Computed values

compound & space group & case & functional & remark & effective mass of electrons [m_e] \\
\hline
C$_{6}$H$_{16}$O$_{14}$ & P$\bar{1}$, #2 & under biaxial strain of -1.5% in the (001) plane, other dimensions fixed & HISS & - & 0.68 \\
Mg$_{2}$SnCa$_{2}$Se$_{5}$ & I4mm, #107 & - & r²SCAN & - & 0.13 \\
Zn$_{3}$NaTlO$_{4}$ & Cm, #8 & - & PBEsol & - & 0.80 \\
CuLiSO$_{4}$ & I$\bar{4}$, #82 & - & PBEsol & - & 0.57 \\
SnCu$_{2}$MgS$_{4}$ & P$\bar{4}$2m, #111 & - & rSCAN & doubtful & 0.31 \\
Ag$_{2}$SbAlTe$_{4}$ & C2, #5 & - & PBEsol & doubtful: it relaxed to a cell whose proportions differ from the given one's by over 8% & 0.52 \\
CdLiPS$_{4}$ & I$\bar{4}$, #82 & - & PBEsol & - & 1.52 \\
Cu$_{3}$Au$_{2}$YO$_{6}$ & C2/m, #12 & - & r²SCAN & - & 1.27 \\
SnSrS$_{3}$ & Cmcm, #63 & - & PBEsol & doubtful: the gap is so narrow that the bands may be inverted & 0.11 \\
SrPb2Br6 & R-3m & on the lattice of CaPb2Br6 & rVV10 & - & 0.39 \\
cadmium metaborate & I4/m, #87 & - & rev-vdW-DF2 & - & 0.61 \\
HfBaAsPO$_{8}$ & Cm, #8 & - & HSE06 & doubtful & 0.64 \\
C$_{32}$H$_{34}$N$_{2}$O$_{2}$Se$_{2}$ & P$\bar{1}$, #2 & - & HSE06+D3(BJ) & - & 2.54 \\
CuNCO & P2$_{1}$/m, #11 & biaxial ε$_{∥}$ = -1.5%, (001) plane & LDA & - & 1.23 \\
SbNO & I2$_{1}$2$_{1}$2$_{1}$, #24 & under uniaxial strain of -1.5% in the [001] direction & r²SCAN & - & 0.45 \\
Be2Sn2P3Sb & C2 & - & PBEsol & doubtful: the gap is so narrow that the bands may be inverted & 0.31 \\
cubic Hf3N4 & I-43d & -1.2% uniaxial strain along [111] & MGGAC & - & 0.40 \\
Mg$_{3}$LiKO$_{4}$ & Cm, #8 & - & r²SCAN & - & 0.41 \\
ScSiSe$_{3}$ & R$\bar{3}$, #148 & - & vdW-DF3-opt2 & - & 0.98 \\
LiBaPb3B3N6 & R-3m & - & mTASK & - & 0.40 \\
C$_{6}$H$_{2}$Br$_{2}$N$_{2}$O & P2$_{1}$2$_{1}$2$_{1}$, #19 & pressure: 4 GPa & r2SCAN+D3(BJ) & - & 3.24 \\
BiCaAsO$_{6}$ & P312, #149 & - & HSE06 & - & 0.45 \\
SnSeO & P3$_{1}$, #144 & biaxial ε$_{∥}$ = -0.5%, (0001) plane & LDA & - & 0.26 \\
C6H6O4 & P21 & at 4 GPa & HSE06+D3 & - & 1.84 \\
C$_{2}$H$_{9}$N$_{11}$O$_{8}$ & C2/c, #15 & pressure: 0.5 GPa & LDA & doubtful & 5.52 \\
Al$_{3}$CrZn$_{2}$O$_{8}$ & R$\bar{3}$m, #166 & - & r²SCAN & - & 1.11 \\
Na$_{2}$BeGeO$_{4}$ & I$\bar{4}$, #82 & - & LDA & - & 0.42 \\
ordered Cd$_{0.25}$Zn$_{0.75}$Se$_{0.75}$Te$_{0.25}$ & Imm2, #44 & - & PBEsol & - & 0.07 \\
ordered In$_{0.5}$Sc$_{0.5}$N & P$\bar{3}$m1, #164 & - & PBEsol & - & 0.17 \\
CH$_{7}$P$_{7}$O$_{4}$ & Pc, #7 & - & HISS & - & 2.46 \\
BaMgAg2As2O8 & P-3 & - & r²SCAN & - & 0.36 \\
Pb3ZnSSe3 & Cm & - & r²SCAN & doubtful & 0.41 \\